{"compound": "YInN₂", "space_group": "P3̄m1, No. 164", "method": "r²SCAN", "theoretical band gap [eV]": 1.62}
{"compound": "Bi2Mo3O12", "space_group": "P21/c", "method": "HSE06", "theoretical band gap [eV]": 3.52, "observed": "band gap = 2.88 eV"}
{"compound": "FeO", "space_group": "C2/c", "method": "r²SCAN+U", "theoretical band gap [eV]": 1.55}
{"compound": "GaP₃N₆", "space_group": "Pna2₁, No. 33", "method": "r²SCAN+rVV10", "theoretical band gap [eV]": 4.45}
{"compound": "Al₂BN₃", "space_group": "C2, No. 5", "method": "r²SCAN", "theoretical band gap [eV]": 2.53}
{"compound": "luzonite Ga₃AlAs₄", "method": "r²SCAN", "theoretical band gap [eV]": 1.30, "observed": "Ga0.75Al0.25As (alloy, F-43m): band gap = 1.81 eV (film, 300 K, direct, reflectivity)"}
{"compound": "LaOsO4", "space_group": "Cmc21", "method": "HSE06", "theoretical band gap [eV]": 2.15}
{"compound": "AlMo3O6", "space_group": "R-3", "method": "r²SCAN", "theoretical band gap [eV]": 0.33}
{"compound": "Fe2Nb4O13", "space_group": "Cmmm", "method": "r²SCAN", "theoretical band gap [eV]": 0.53}
{"compound": "HfW4O12", "space_group": "P-1", "method": "r²SCAN+U", "theoretical band gap [eV]": 1.15}
{"compound": "CoScZrO₅", "space_group": "P1̄, No. 2", "method": "r²SCAN+U", "theoretical band gap [eV]": 2.74}
{"compound": "Mg₃TaO₅", "space_group": "C2/m, No. 12", "method": "r²SCAN", "theoretical band gap [eV]": 0.35}
{"compound": "CaZn₃S₄", "space_group": "P3m1, No. 156", "method": "r²SCAN", "theoretical band gap [eV]": 2.12}
{"compound": "Lu₂ZnO₄", "space_group": "P3̄m1, No. 164", "method": "r²SCAN", "theoretical band gap [eV]": 3.59}
{"compound": "CaV₂S₃", "space_group": "R3̄c, No. 167", "method": "HSE06", "theoretical band gap [eV]": 3.30}
{"compound": "TaCoAs₂", "space_group": "P6₃/mmc, No. 194", "method": "r²SCAN", "theoretical band gap [eV]": 0.00}
{"compound": "K₃TlSc₂S₆", "space_group": "C2/m, No. 12", "method": "HSE06", "theoretical band gap [eV]": 1.98}
{"compound": "NiIn₄C₂", "space_group": "P3̄, No. 147", "method": "r²SCAN", "theoretical band gap [eV]": 0.00}
{"compound": "MgB₂N₂", "space_group": "R3̄m, No. 166", "method": "r²SCAN", "theoretical band gap [eV]": 2.36}
{"compound": "Mg5Cu2As4", "space_group": "P-4m2", "method": "r²SCAN", "theoretical band gap [eV]": 0.00}
{"compound": "CsRb₂NaRu₂O₈", "space_group": "P3̄m1, No. 164", "method": "HSE06", "theoretical band gap [eV]": 2.62}
{"compound": "NiOs₂O₆", "space_group": "P4₂/mnm, No. 136", "method": "HSE06", "theoretical band gap [eV]": 0.83}
{"compound": "Cu₁₅Ga₂Sb₃", "space_group": "P3, No. 143", "system": "spin-unpolarized", "method": "r²SCAN+rVV10", "theoretical band gap [eV]": 0.00}
{"compound": "BeAl₂Sn₂N₄", "space_group": "P2₁/m, No. 11", "method": "r²SCAN+rVV10", "theoretical band gap [eV]": 0.00}
{"compound": "Li4NbO5", "space_group": "P-1", "method": "HSE06", "theoretical band gap [eV]": 2.29}
{"compound": "Ba₂Fe₆O₁₁", "space_group": "C2, No. 5", "method": "HSE06", "theoretical band gap [eV]": 4.17}
{"compound": "K₂CuCo₂(SH)S₃", "space_group": "Aem2, No. 39", "method": "HSE06", "theoretical band gap [eV]": 2.30}
{"compound": "V3(BO3)2", "space_group": "Pnnm", "method": "r²SCAN+U", "theoretical band gap [eV]": 2.65}
{"compound": "Ir₂AgZn₆Al", "space_group": "R3̄m, No. 166", "method": "HSE06", "theoretical band gap [eV]": 0.00}
{"compound": "PtC", "space_group": "R3̄m, No. 166", "method": "r²SCAN+rVV10", "theoretical band gap [eV]": 0.00}
{"compound": "TlNbF₆", "space_group": "Fm3̄m, No. 225", "method": "r²SCAN", "theoretical band gap [eV]": 4.61}
{"compound": "ZnNiO₂", "space_group": "I4₁/amd, No. 141", "method": "HSE06", "theoretical band gap [eV]": 3.43}